Computed values

PET-OMat-S (machine-learned potential) run on As1 N2 Sb1 Ti4 in P6̄m2, Ge substitutional on As, 1/4 substitution finished: substitution energy = 0.66 eV
DFT-PBEsol run on As2 Ba1 Ca1 Zn1 in Cmc2₁ finished: theoretical energy band gap = 0.45 eV
DFT-HSE06 run on Cd2 Mg1 S1 Se2 in Cm, Bi substitutional on Se (site 4 of 4), 1/12 substitution (remark: doubtful: it includes the strain energy of another functional's geometry) finished: substitution energy = 3.40 eV
DFT-r2SCAN run on Ag1 In1 in P6/mmm, Li substitutional on Ag, 1/18 substitution finished: substitution energy = -0.59 eV
HSE12s run on Ni3 Pt1 Sc4(112̄0) in R3̄m, thickness t = 6.7 Å finished: work function = 3.58 eV
DFT (LDA) run on Fe3NiB2 in Fmm2 finished: net magnetization = 0.93 μB per atom
DFT-PBEsol run on Ga1 Mg3 Ni2 in Fd3̄m, neutral Mg antisite on the Ni site, 24 atoms per supercell finished: electronic density of states near the Fermi level (within about 0.4 eV) = 0.425 states/eV per atom
DFT (LDA) run on sodium triniobate (NaNb₃O₈) in Pmmn, Ta substitutional on Nb (4-fold site), 1/12 substitution (remark: doubtful: it includes the strain energy of another functional's geometry) finished: substitution energy = -0.33 eV
DFT-PBEsol run on B2 Cr1 Mg2 Rh5 in P4/mbm (remark: not the ground state) finished: electronic density of states near the Fermi level (within about 0.4 eV) = 0.502 states/eV per atom, spin polarization near the Fermi level = 47.74 %, maximum local spin moment = 1.820 μ_B
DFT-PBEsol run on KScIn2Br6 in R3, neutral In vacancy (site 1 of 2), 30-atom cell (remark: doubtful: the moment doesn't fit the electron count, so bands are partly filled on this k-mesh) finished: theoretical largest eigenvalue gap in the neighborhood of the Fermi level = 2.003 eV, theoretical energy gap between occupied and unoccupied states = 0.000 eV
DFT-r2SCAN run on Mo2 N4 Ru1 Ti1(112̄0) in P3̄m1, thickness t = 5.7 Å finished: mean nearest-neighbour distance = 2.016 Å, slab thickness d between the centres of the outermost atoms = 4.248 Å, separation of the closest pair of atoms = 1.981 Å
DFT-HSE06 run on WMo in P4/nmm, (100) surface, 11.1 Å film (remark: doubtful) finished: electronic density of states near the Fermi level (within about 0.2 eV) = 0.541 states/eV per atom
DFT-HSE06 run on F1 La2 N1 Se1(1 1 0) in C2/m, thickness t = 7.6 Å (remark: doubtful: the cells may differ in a second way, such as a distortion that only some of them made, so their differences needn't come from the stated change) finished: theoretical energy band gap = 2.58 eV
DFT (LDA) run on Hf4SnC2Bi in P-6m2, Ga substituting for Sn, 1 in 4 (remark: doubtful: it includes the strain energy of another functional's geometry) finished: substitution energy = 0.13 eV
DFT-HSE06 run on Hf5 N6 Sc1 in C2/m, neutral Sc antisite on the Hf site (site 2 of 3), 36 atoms per supercell finished: electronic density of states near the Fermi level (within about 0.4 eV) = 0.245 states/eV per atom
DFT-PBEsol run on Sc2Ag2Al in Cmmm, (110) surface, 8.4 Å film finished: work function = 3.29 eV
DFT-r2SCAN run on Ag1 Cl3 Rb1 in C2/c finished: theoretical energy band gap = 0.00 eV
MGGAC run on Ir1 Pt1 Zn1 Zr1(1 0 0) in I4̄m2, thickness t = 6.1 Å finished: electronic density of states near the Fermi level (within about 0.2 eV) = 0.819 states/eV per atom
rMS-RPBEl run on Ca2 Ge2 Pt1 in C2/m finished: electronic density of states near the Fermi level (within about 0.4 eV) = 0.406 states/eV per atom
DFT-r2SCAN run on Co1 Ni3 Pt3, thin (010)-oriented layer, roughly 7 angstroms thick, using the ordered phase's crystallographic axes, outermost platinum atoms replaced by gold finished: work function = 4.95 eV
MACE-MPA-0 (machine-learned potential) run on Fe1 Ge1 Hf1(0 0 1) in P4/nmm, thickness t = 18.7 Å finished: specific surface energy = 1.17 J/m²
DFT-r2SCAN run on Pt4MgGa5 in Cm finished: E_f = -0.70 eV atom⁻¹
DFT-HSE06 run on Pb1 S1 Se1 Sn1(0 1 0) in Cm, thickness t = 12.6 Å finished: theoretical energy band gap = 1.68 eV
DFT-r2SCAN run on WSi5C6 in P2, P substituting for C (next to 3 Si and 1 W), 1 in 12 finished: substitution energy = 0.94 eV